Computed values

Formula; Space group; Functional; Result
VSiAs; Pnma; GGA-PBEsol; volume per atom 14.0 Å³ per atom
ThZrSb(001) surface; P4/nmm; r²SCAN; work function φ 2.45 eV